## Zr$_3$Sc$_2$MgN$_6$ in C2/m
r2SCAN results
average volume of magnesium atoms by Bader partitioning: 4.9 Å³
average volume of scandium atoms by Bader partitioning: 8.9 Å³
average volume of zirconium atoms by Bader partitioning: 10.9 Å³
average volume of nitrogen atoms by Bader partitioning: 14.0 Å³

## BaRb$_2$P$_2$O$_7$ in R32
r2SCAN results
average volume of rubidium atoms by Bader partitioning: 27.1 Å³
average volume of barium atoms by Bader partitioning: 26.4 Å³
average volume of phosphorus atoms by Bader partitioning: 2.9 Å³
average volume of oxygen atoms by Bader partitioning: 18.6 Å³

## ordered Tl$_2$Te$_{0.5}$Se$_{0.5}$ in P2$_1$/m
r2SCAN+rVV10 results
average volume of thallium atoms by Bader partitioning: 29.5 Å³
average volume of tellurium atoms by Bader partitioning: 38.5 Å³
average volume of selenium atoms by Bader partitioning: 31.4 Å³

## Pb$_3$Li$_{14}$K$_2$O$_{14}$ in Immm
r2SCAN results
average volume of potassium atoms by Bader partitioning: 21.2 Å³
average volume of lithium atoms by Bader partitioning: 3.0 Å³
average volume of lead atoms by Bader partitioning: 14.0 Å³
average volume of oxygen atoms by Bader partitioning: 17.3 Å³